PBEsol+DMFT run on rhombohedral W3Mo3Ge2 in R32, 1/1 SL finished: theoretical E_g = 0.00 eV
TM run on monoclinic RhTi2 in C2/m finished: density of states within about 0.4 eV of the Fermi energy = 0.997 states/eV per atom
MN15-L run on MgCdAt4 in I-4, 1 + 1 superlattice finished: conduction-band effective mass = 0.23 m_e
DD-RSH-CAM run on triclinic AlAgCl3I in P1 finished: theoretical E_g = 6.17 eV